Simulation summary

Crystal & Case & Method & Remark & Minimum interatomic separation R$_{min}$ in a collision at 1 eV [angstrom] & Minimum interatomic separation R$_{min}$ in a collision at 3 eV [angstrom] & Minimum interatomic separation R$_{min}$ in a collision at 10 eV [angstrom] & Minimum interatomic separation R$_{min}$ in a collision at 30 eV [angstrom] & Minimum interatomic separation R$_{min}$ in a collision at 100 eV [angstrom] & Minimum interatomic separation R$_{min}$ in a collision at 300 eV [angstrom] \\
\hline
isolated neutral Na–Si diatomic system & lowest-energy state found, zero impact parameter, as a function of c.m. collision energy & scalar-relativistic Hartree-Fock & not checked against measurements & 1.994 & 1.789 & 1.423 & 1.069 & 0.792 & 0.583 \\
an isolated pair of neutral As and Sr atoms & lowest electronic state found, head-on collision, by centre-of-mass energy & scalar-relativistic CCSD(T) & not checked against measurements & 2.196 & 2.005 & 1.721 & 1.427 & 1.120 & 0.850 \\